Formula, System, Theory, Remark, Surface stress along the 5.08 Å cell edge (tensile positive) [N/m], "Surface stress ⊥ 5.08 Å cell edge (+ tensile, − compressive) [N/m]", Magnitude of the surface shear stress along the 5.08 Å cell edge [N/m]
"substrate-free ZrO₂ film with a thickness of 8 cation layers, cut parallel to the (110) plane of the polar Pca21 crystal", "top and bottom surfaces each with 3 NH replacing oxygen per 37 Å² cell, polar direction c", r2SCAN+rVV10, not checked against measurements, -3.22, 4.13, 0.07